Simulation summary

At the r2SCAN meta-GGA level, Fe11Si5 in Pm-3m shows a density of 7.39 g/cm³, an energy above competing phases of 64 meV/atom, a cohesive energy of 4.83 eV/atom and a states at Fermi level of 0.53 per eV per atom.